Computed values

Cu$_{2}$NaP (Cmcm)
functional: PET-OMat, on slabs that it relaxed and DFT didn't
area-weighted surface energy ⟨γ⟩ from the Wulff construction (MLIP-relaxed slabs, no DFT relaxation): 0.41 J m-2
Wulff area fraction of the predominant crystal form, from slabs optimized solely with a machine-learned interatomic potential: 53 %
Wulff shape flatness (slabs relaxed with an MLIP only): 2.14
elongation of the equilibrium crystal shape from slabs relaxed only with a machine-learning interatomic potential: 1.11
sphericity Ψ of the Wulff construction from MLIP-relaxed slabs without DFT relaxation: 0.79